1. interstitial fluorine just below the rhodium (111) surface, F in its lowest-energy position at 2.15–4.3 Å depth, 1.8 atoms nm⁻²: RPBE on rescaled rev-vdW-DF2 geometries (remark: the same calculation in rev-vdW-DF2 missed its lab check on pure metals; metastable, as a structure with a displaced host atom lies lower) absorption energy (F taken from gaseous HF minus ½ H2, negative if exothermic) 5.43 eV, energy relative to F on the surface 5.11 eV
2. amorphous multicomponent oxide with In, Ga and Zn cations in a mole ratio of 4:2:3, In atom (bonded to 6 O; 2.95 Å from the defect) at interstitial H (charge -1; as a hydroxyl; nearest metals Zn at 2.4 Å, In at 2.6 Å, In at 2.6 Å, In at 3.0 Å and In at 3.0 Å): DFT-r2SCAN (remark: not checked against measurements; a learned potential made the glass; it may ionize in a larger cell; metals trap two of the electrons, and in HSE06 such forms are almost never as stable as charge +1; includes a lasting rearrangement of the glass; without the cell's charged background, about 0.2 eV higher per unit of positive charge; with the core hole its sign may differ) initial-state In 1s binding-energy shift (relative to its element's mean in the defect-free film) -0.10 eV, initial-state In 1s binding-energy shift (relative to the same atom without the defect) -0.16 eV
3. gaseous tetrakis(tert-butoxo)zirconium (Zr(OtBu)4), O atom (bonded to C and Zr; one of 4 alike), in the isolated-molecule limit: PBEsol ΔSCF on r²SCAN+rVV10 geometries (remark: its lab check passed, but lacked some of these elements) core-level O 1s binding energy (from the vacuum level, calibrated to one measured line) 536.22 eV, core-level O 1s binding-energy shift (relative to O bonded to 2 H in gaseous H2O) -3.68 eV
4. Si_3≡Si• defect near the interface of SiO2 on Si-strained Si0.75Ge0.25(001), 0.8 Å into the Si0.75Ge0.25 from interface 2, total charge 0, reaction: Si-H + HF → Si-F + H2: HSE06 + transition-state theory with a kT/h prefactor (remark: one path at one site in one model; not checked against measurements) log10 of the zero-point-corrected forward rate per second (at 125 °C) -4.7, log10 of the zero-point-corrected forward rate per second (at 400 °C) 2.7, log10 of the zero-point-corrected reverse rate per second (at 125 °C) -9.3, log10 of the zero-point-corrected reverse rate per second (at 400 °C) 0.0
5. O/TiN(111) (1 ML in bulk-continuation N sites, 1/3 of the O present as OH), Cl atom (bonded to Zr; accepting an H bond from O; one of 4 alike) of intact adsorbed ZrCl4, surface coverage 1.08 nm⁻²: RPBE ΔSCF on r²SCAN+rVV10 geometries (remark: its lab check passed, but had no case like this; an idealized termination) core-level Cl 2p3/2 binding energy (from the Fermi level, calibrated to one measured line) 198.53 eV
6. amorphous In-Ga-Zn oxide (In:Ga:Zn = 10:1:1), O atom (bonded to 4 In; 2.60 Å from the defect) at an O vacancy holding one H (charge -1; as H on metal; the missing O was bonded to 4 In; nearest metals In at 2.2 Å, In at 2.2 Å, In at 2.2 Å, In at 2.3 Å and In at 3.6 Å): DFT-r2SCAN (remark: not checked against measurements; a learned potential made the glass; it may ionize in a larger cell; metals trap two of the electrons, and in HSE06 such forms are almost never as stable as charge +1; without the cell's charged background, about 0.2 eV higher per unit of positive charge; with the core hole its sign may differ) initial-state O 1s binding-energy shift (relative to its element's mean in the defect-free film) -0.04 eV, initial-state O 1s binding-energy shift (relative to the same atom without the defect) 0.11 eV
7. O-deficient site (V_O) with added F close to the a-SiO2/a-InGaZnO4 interface, distance from interface 1 into the amorphous InGaZnO4: 2.2 Å: HISS (remark: one site in one model; not checked against measurements) binding energy (positive if bound) relative to a free F atom (charge +1 before and after) 6.26 eV, binding energy (positive if bound) relative to a free F atom (Fermi level at the CBM of amorphous InGaZnO4) 5.05 eV
8. amorphous HfAl2O5 with one added Ru atom, q = +4, E_F = E_g/2 above the VBM, average of the lowest-energy sites of all cells: DD-PBE0 on r²SCAN geometries (remark: not checked against measurements; a learned potential made the glass; the glass settled further in some cells) solution energy (against a free Ru atom) -1.21 eV